Computed values

We ran rev-vdW-DF2 on a 5-atom Ag cluster on hydroxylated α-Al2O3(0001), with 15.3 bridging OH per nm² (unreacted with the surface) (remark: the same calculation in r2SCAN+rVV10 missed its lab check; the flat form isn't level) and found that its energy of the heaped or upright form less the flat-lying form is -0.23 eV.